* orthorhombic Ti5SiCN3 in No. 44: DFT (PBEsol) E_form -1.22 eV/atom
* Mg4La2PtAg in Amm2: DFT (r2SCAN) E_form -0.49 eV/atom
* triclinic Ag7Cu2 in No. 2: hybrid DFT (HSE06) (remark: doubtful: it includes the strain energy of another functional's geometry) E_form 0.05 eV/atom
* orthorhombic Zn3S2Se in No. 36: PBEsol+D3(BJ) (remark: doubtful: it includes the strain energy of another functional's geometry) E_form -0.76 eV/atom